| formula | system | functional | remark | most stable charge state [e] |
|---|---|---|---|---|
| added Ti atom in a-In2O3 | E_F = E_CBM − E_g/2 | DD-PBE0 on r2SCAN geometries | not checked against measurements; a learned potential made the glass; the cell was lower at charge +3, which isn't counted | 4 |